When Mn3VS4 (Pm-3m) is calculated with r2SCAN+rVV10, the formation energy is -1.12 eV/atom. When the cotunnite-type ZrO2 (011) surface (Pnma) is calculated with r2SCAN meta-GGA, the surface energy γ is 1.34 J m-2. In experiments on ZrO2 (phase not stated), the mean surface energy is 0.6 J/m². When Ti4N5 (I4/m) (spin-orbit: if heavy) is calculated with isotropic Eliashberg theory in r2SCAN, the Tc (iso. Eliashberg, r2SCAN, incl. any SOC correction) is 13.4 K. When the (321) surface of PtZn2Si (I-42d) is calculated with r2SCAN meta-GGA (remark: perhaps lowered by a distortion), the surface energy γ is 0.04 J m-2. We ran optB86b-vdW on Ag2Bi2WO7 (Cc) and found that its average volume per atom is 14.6 A^3/atom. We ran r2SCAN+U on the (11-2) surface of Y2NiGeO6 (P21/c) and found that its surface energy γ is 1.45 J m-2. When BaSiF6 (R-3m) is calculated with r2SCAN meta-GGA, the calculated min. direct gap is 8.79 eV. When AgCu2TaSe4 (P-42m) (temperature: 300) is calculated with Boltzmann equation in PET-MAD, on a structure that the potential relaxed and DFT didn't, the MLIP-BTE ⟨κ_lat⟩ at room temperature is 1.45 W m⁻¹ K⁻¹, the lattice thermal conductivity (LTC) along the highest-LTC direction, MLFF-based BTE, 300 K is 1.58 W m⁻¹ K⁻¹, the lowest principal lattice thermal conductivity (LTC) at room temperature from a phonon BTE calculation with a machine learning potential (MLP) is 1.19 W m⁻¹ K⁻¹, the max/min LTC anisotropy at room temperature (MLIP-BTE) is 1.33, the Tr(κL)/3 of the isotope-pure crystal at room temperature from the phonon Boltzmann equation with an ML interatomic potential is 1.46 W m⁻¹ K⁻¹ and the mean frequency-normalised phonon linewidth at room temperature from MLIP-based Boltzmann transport is 3.29 %. When LiCuO2 (C2/m) (temperature: 300) is calculated with r2SCAN+U, the κL along c at room temperature (r2SCAN+U, phonon BTE) is 6.31 W m⁻¹ K⁻¹. When LiTaW2ON4 (P-6c2) (temperature: 300, mass of: Ta, mass: 24.3) is calculated with Boltzmann equation in r2SCAN, with Ta's mass set to 24.3, the mean relative phonon linewidth at room temperature (BTE, r2SCAN, one element's mass changed) is 1.18 %, the Γ_4ph/Γ_total of heat-carrying phonons at room temperature (r2SCAN, BTE, mass of one element changed) is 5.1 % and the mean free path above which phonons carry half of the heat at room temperature (Boltzmann transport equation, r²SCAN, altered mass for one element) is 91.6 nm. When Ag3Hg2In (P2/c) is calculated with DFT (PBEsol), the calculated band gap Eg is 0.00 eV. When ScTi2Ge2N6 (R-3m) is calculated with DFT (PBEsol), the magnetic moment per atom is 0.00 μB per atom.